First-principles data

compound  symmetry  case  experimental value  functional  remark  result
MgCd4Se5  Cm  -  -  TPSS  -  volume 29 Å³ per atom
SnSi2Ge  Fmm2  -  -  PBE  -  shear modulus (Hill average) 32.38 GPa; Young's modulus (Hill average) 81.64 GPa; Poisson's ratio (Hill average) 0.261; Vickers hardness (empirical estimate) 4.890 GPa; longitudinal speed of sound in a polycrystal 5.062 km/s; transverse speed of sound in a polycrystal 2.881 km/s
La2GaAlO6(11-20)  R-3  slab thickness = 8.1 Å  -  LDA  -  ionization potential 6.5 eV
Ga2BP3  Pm  -  -  SevenNet-0+D3(BJ) (machine-learned potential)  -  shear modulus (Hill average) 33.36 GPa; Young's modulus (Hill average) 89.24 GPa; Poisson's ratio (Hill average) 0.338; Vickers hardness (empirical estimate) 5.037 GPa; longitudinal speed of sound in a polycrystal 5.820 km/s; transverse speed of sound in a polycrystal 2.882 km/s
PZT 50/50  Pm  neutral Pb monovacancy (VPb), 30-atom cell, μi = μi(pure element)  -  PBE  doubtful: it includes the strain energy of another functional's geometry  formation energy 3.4 eV
Sn2SSe3  Pm  -  -  PBE+D3(BJ)  -  lattice constant a 5.962 Å; lattice constant b 3.800 Å; lattice constant c 6.572 Å
Cd6S5Se  Cm  -  -  vdW-DF  -  formation energy -0.8 eV per atom
In2GaAlSb4  P3m1  neutral In vacancy (site 2 of 2), 32-atom cell  -  PBE+D4  doubtful: the cell isn't fully relaxed  density of states within about 0.4 eV of the Fermi level 0.270 states/eV per atom
Hf2ZrSTe3Se2  Cm  -  -  optB88-vdW  doubtful: it includes the strain energy of another functional's geometry  formation energy -1.2 eV per atom
Ti2SiGe  C2/m  neutral Ti monovacancy (VTi), supercell of 32 atoms  -  PBE  -  mean outward shift of the defect site's first shell of neighbours -0.056 Å; largest shift of a host atom 0.138 Å
SrHfRu2Si2  P4mm  neutral Ru-on-Hf antisite, 24-atom cell, from the pure elements  -  PBEsol  doubtful: it includes the strain energy of another functional's geometry  formation energy 2.6 eV
TaNb2N3  P21/m  -  -  PBEsol  -  density of states within about 0.4 eV of the Fermi level 0.406 states/eV per atom
rhombohedral Bi2Te3  R-3m  sheet, 1 layer  bulk Bi2Te3 (R-3m): smallest direct gap 0.18 eV  rev-vdW-DF2  -  theoretical smallest direct gap 1.252 eV
KNbS3  R3m  -  -  PBE  -  lattice constant a 6.933 Å; lattice constant c 8.727 Å; density 3.129 g/cm³; mean distance to the nearest neighbour 2.513 Å; mean distance from K to its 12 nearest neighbours 3.499 Å
WMo2VS8  Pmm2  As at the S position (As(S)) (next to 1 Mo and 2 W), 12.5% As substitution  -  vdW-DF-C09  doubtful  density of states within about 0.4 eV of the Fermi level 0.463 states/eV per atom
InSbSeTe2  R3m  sheet, 3 layers  -  r²SCAN+D3(BJ)  -  theoretical band gap 0.4 eV